Crystal  Symmetry  System  Method  Remark  Result
freestanding ZrO2 membrane with (111) faces and 6 cation layers, derived from the monoclinic P21/c polymorph  -  bare film, 1 Zr replaced by Ti per 49 Å², dopants in the first cation layer  r2SCAN+rVV10  not checked against measurements; the k-mesh can miss a band edge  ionisation potential of the dopant-side surface 7.42 eV; ionization energy at the surface far from the dopants 7.12 eV; E_vac − E_CBM at the surface near the dopants 3.64 eV; electron affinity (EA) at the face farther from the dopants 3.34 eV; computed energy gap (counting any surface states) 3.78 eV
non-defective Al–O bond near the interface of amorphous Al2O3 on the SnO(001) surface  -  1.5 Å into the amorphous Al2O3 from interface 1, total charge 0, reaction: Al-O + H2 → Al-H + H-O  r2SCAN+rVV10  one path at one site in one model; not checked against measurements  energy change from the isolated neutral site and gaseous H2 to the initial state 0.24 eV; E_TS relative to neutral site + H2(g) 0.66 eV; final-state energy on the reaction path, measured from the unreacted neutral site and isolated H2 0.12 eV
orthorhombic Ni2Si (dinickel silicide)  Pnma  Cl hopping between interstitial positions, at the energy maximum along the 3D migration pathway, 5 Ni and 2 Si around Cl, host Ni pushed off regular sites  r²SCAN  -  energy ħω of the lower of the two Cl modes transverse to the diffusion path (frozen lattice) 45 meV; vibrational quantum of Cl for the higher of two modes orthogonal to the reaction coordinate (rigid host) 53 meV
AlN (aluminum nitride)  -  Zr–O complex (Zr_Al–O_N), minimum-energy configuration at every charge state  r²SCAN  the spin is unsure; not checked against measurements  E(+1/0) - E_VBM 3.78 eV; pressure coefficient of the energy separation from the VBM up to the (+1/0) level 6 meV/GPa; ∂(E_CBM − ε(+1/0))/∂P 36 meV/GPa
amorphous mixed oxide of indium, gallium and zinc in the atomic proportions 1:4:1  -  O atom (bonded to 3 Ga; 3.27 Å from the defect) at an O vacancy holding one H (charge +1; as H on metal; the missing O was bonded to 1 In, 1 Ga and 1 Zn; nearest metals Ga at 2.1 Å, Zn at 2.1 Å, In at 2.7 Å, Ga at 2.7 Å and Zn at 3.1 Å)  LAK on r2SCAN geometries  such values missed their lab check; a learned potential made the glass  ¹⁷O QCC (C_Q) 3.33 MHz
(-111) facet of monoclinic HfO2 hydroxylated to 2.3 terminal and 2.3 bridging OH sites per nm²  -  band of the O-H stretch of hydrogen-bonded OH bonded to two Hf (2 modes per cell) at the reacting site before the step O-H* + MoF6 → O-MoF5* + HF, lateral cell size 1.3 nm²  r2SCAN+rVV10  such values missed their lab check in r2SCAN+rVV10; other bonds also changed, which the equation doesn't show  intensity-weighted harmonic frequency ΣI_iω_i/ΣI_i 3113 cm-1; vibrational wavenumber in the harmonic approximation with hydrogen exchanged for deuterium 2271 cm-1
wurtzite GaN  P63mc  K on Ga's site, charge 0, spin 1, about Cs symmetry, nucleus: Ga with 4 N at 1.94 to 2.00 Å, 4.95 Å from the atom with the most spin  HSE  the isotropic part lacks core polarization  gallium-69 hyperfine parameter along the principal axis of weakest coupling -3.27 MHz; middle principal value of A(⁶⁹Ga) by magnitude -3.72 MHz; gallium-69 hyperfine parameter along the principal axis of strongest coupling -3.77 MHz
α-cristobalite SiO2(101) with 4.9 single silanols per nm²  -  band of the O-H stretch of hydrogen-bonded OH bonded to Si (the lower in wavenumber of 2 such; one mode per cell) at the reacting site after the step Ge-O-H* + Hf(NMe2)4 → Ge-O-Hf(NMe2)3* + HNMe2 (earlier: GeCl4 binds at O-H and loses Cl as HCl, then H2O replaces the grafted group's Cl with OH, releasing HCl (three times)), 1.6 nm² cell  GGA-PBEsol  not checked against measurements; the product may have lower forms; rough, from few k-points  per-cell infrared absorption intensity summed over x and y in the surface plane 1400 km/mol